Calculated properties

Q: What does r2SCAN give for 189Os Mössbauer spectroscopy of Tm2OsB6 in Pbam?
A: The isomer shift against a source of ¹⁸⁹Ir (Os) is 0.02 mm/s.

Q: What does r²SCAN+rVV10 give for Ca2PtAl in R3m?
A: The mean Bader basin volume (Ca) is 24.9 Å³, the mean Bader basin volume (Pt) is 49.6 Å³ and the mean Bader basin volume (Al) is 16.4 Å³.

Task: estimate the r²SCAN+rVV10 result for C26H20N6O12 in P-1.
Answer: electron density of states mass 9.8 m_e, effective density of conduction states at 300 K 7.7e+20 per cm³, distance to the next conduction band 0.14 eV, hole mass 33 m_e, hole density of states mass 14 m_e and effective density of valence states at 300 K 1.3e+21 per cm³

Task: estimate the r²SCAN+rVV10 result for La4SiTeS2 in P2/m.
Answer: nearest neighbours (La–S) 2.94 Å, nearest neighbours (La–Si) 3.03 Å and nearest neighbours (La–Te) 3.17 Å

Q: What does r2SCAN give for Mg4Ag3Au2 in C2/m?
A: The states at the Fermi level is 0.27 per eV per atom.

Q: What does r2SCAN give for CaReO3 in Imm2?
A: The electron mass (along a) is 0.34 m_e and the electron mass (along c) is 5.0 m_e.

Task: estimate the r2SCAN result for CoRuRh6 in P4/mmm.
Answer: states at the Fermi level 0.95 per eV per atom

Task: estimate the r²SCAN+U result for FeInF5 in Immm.
Answer: electron mass (along a) 0.48 m_e, electron mass (along b) 0.51 m_e and electron mass (along c) 0.57 m_e